[r2SCAN with spin–orbit coupling] Hf2CrNi9 (P4/mmm): magnetic anisotropy energy density = -1.27 MJ/m³, magnetic anisotropy ΔE = -1.1 meV per magnetic atom
[r²SCAN] Ba4YFe3O12 (P-1): paramagnetic Curie temperature θ_p = -178 K